formula & functional & remark & reaction enthalpy for bond cleavage at 298 K [kJ mol⁻¹] & ΔG$_{rxn}$ at 298 K and 1 bar [kJ mol⁻¹] & ΔG$_{rxn}$ at 500 K and 1 bar [kJ mol⁻¹] & ΔG$_{rxn}$ at 700 K and 1 bar [kJ mol⁻¹] \\
\hline
gas-phase reaction AlMe2(NEt2) → AlMe(NEt2) + Me & ωB97M-V//PBE0-D3(BJ) & not checked against measurements & 363.1 & 316 & 282 & 249 \\